bixbyite indium oxide (Ia-3), fluorine–zirconium defect pair (F(i)–Zr(In)), 0 charge state, on the indium site with 6 oxygen neighbors between 2.13 and 2.23 Å by r²SCAN (remark: such values missed their lab check, which had only other elements) → initial-state In 3d core-level binding-energy shift relative to the perfect crystal, averaged over 2 atoms 2.9 Å from the defect center 0.04 eV, In 3d EB(defective) − EB(pristine) in the initial-state picture for an atom 3.1 Å from the defect centre 0.15 eV, In 3d EB(defective) − EB(pristine) in the initial-state picture for an atom 3.9 Å from the defect centre -0.17 eV, In 3d EB(defective) − EB(pristine) in the initial-state picture for an atom 4.2 Å from the defect centre 0.16 eV, In 3d EB(defective) − EB(pristine) in the initial-state picture for an atom 5.3 Å from the defect centre -0.20 eV
zincblende indium phosphide (F-43m), carbon–carbon defect pair (C(P)–C(P)), charge state +2 by r²SCAN (remark: such values missed their lab check, which had only other elements; one k-point can split like atoms by about 0.3 eV) → In 3d EB(defective) − EB(pristine) in the initial-state picture for an atom 1.9 Å from the defect centre 0.93 eV, initial-state In 3d core-level binding-energy shift relative to the perfect crystal, averaged over 2 atoms 3.0 Å from the defect center 1.09 eV, initial-state P 2p core-level binding-energy shift relative to the perfect crystal, averaged over 2 atoms 3.5 Å from the defect center 0.35 eV, initial-state P 2p core-level binding-energy shift relative to the perfect crystal, averaged over 2 atoms 3.6 Å from the defect center 0.73 eV, initial-state In 3d core-level binding-energy shift relative to the perfect crystal, averaged over 2 atoms 3.9 Å from the defect center 1.08 eV, In 3d EB(defective) − EB(pristine) in the initial-state picture for an atom 4.0 Å from the defect centre 0.71 eV